According to PET-OMAD-S (machine-learned potential), a sheet of Hf3Se5Te (+1.6% uniaxial strain along a shortest lattice vector, other dimensions held) has an E_strained − E_unstrained of 1.784 meV/atom and a σ_2D (uniaxial, tensile positive) of 0.890 N/m.
At the GLLB-SC level, GeSnSi4N8 [P1] shows a computed band-gap energy of 4.6 eV.